{"formula": "KCu(CO3)F", "sg": "Pmc21", "xc": "r2SCAN and HSE06", "remark": "signs depend on the cell's orientation", "piezoelectric strain coefficient (d15) [pC/N]": -2.1, "piezoelectric strain coefficient (d24) [pC/N]": 10.7, "piezoelectric strain coefficient (d31) [pC/N]": -2.2, "piezoelectric strain coefficient (d32) [pC/N]": 10.0, "piezoelectric strain coefficient (d33) [pC/N]": -3.7}
{"formula": "AgSiBO4", "sg": "I-4", "xc": "r2SCAN", "remark": "signs depend on the cell's orientation", "piezoelectric strain coefficient (d14) [pC/N]": -0.2, "piezoelectric strain coefficient (d15) [pC/N]": -1.0, "piezoelectric strain coefficient (d31) [pC/N]": 0.5, "piezoelectric strain coefficient (d36) [pC/N]": -4.7}
{"formula": "Na3VO4·3H2O", "sg": "R3", "xc": "r2SCAN", "remark": "signs depend on the cell's orientation", "piezoelectric strain coefficient (d11) [pC/N]": -1.3, "piezoelectric strain coefficient (d14) [pC/N]": 5.0, "piezoelectric strain coefficient (d15) [pC/N]": -10.8, "piezoelectric strain coefficient (d22) [pC/N]": -6.6, "piezoelectric strain coefficient (d31) [pC/N]": -2.6, "piezoelectric strain coefficient (d33) [pC/N]": -3.0}
{"formula": "Hf2Ni2InBi", "sg": "I-42d", "xc": "r2SCAN", "remark": "signs depend on the cell's orientation", "piezoelectric strain coefficient (d14) [pC/N]": 3.1, "piezoelectric strain coefficient (d36) [pC/N]": 3.1}
{"formula": "ZnIn4P4S", "sg": "R3m", "xc": "r2SCAN+rVV10 and r2SCAN", "remark": "signs depend on the cell's orientation", "piezoelectric strain coefficient (d15) [pC/N]": -0.5, "piezoelectric strain coefficient (d22) [pC/N]": 0.4, "piezoelectric strain coefficient (d31) [pC/N]": -0.1, "piezoelectric strain coefficient (d33) [pC/N]": 0.8}
{"formula": "AgZnInSe3", "sg": "Cm", "xc": "r2SCAN+rVV10 and r2SCAN", "remark": "signs depend on the cell's orientation", "piezoelectric strain coefficient (d11) [pC/N]": 4.1, "piezoelectric strain coefficient (d12) [pC/N]": -0.6, "piezoelectric strain coefficient (d13) [pC/N]": -3.3, "piezoelectric strain coefficient (d15) [pC/N]": -3.5, "piezoelectric strain coefficient (d24) [pC/N]": 4.5, "piezoelectric strain coefficient (d26) [pC/N]": -0.1}
{"formula": "RhPS", "sg": "P213", "xc": "r2SCAN", "remark": "signs depend on the cell's orientation", "piezoelectric strain coefficient (d14) [pC/N]": 1.4}
{"formula": "AgIn2SbO6", "sg": "R3", "xc": "r2SCAN", "remark": "signs depend on the cell's orientation", "piezoelectric strain coefficient (d11) [pC/N]": -2.3, "piezoelectric strain coefficient (d14) [pC/N]": 4.1, "piezoelectric strain coefficient (d15) [pC/N]": 4.1, "piezoelectric strain coefficient (d22) [pC/N]": 0.5, "piezoelectric strain coefficient (d31) [pC/N]": 0.7, "piezoelectric strain coefficient (d33) [pC/N]": -3.7}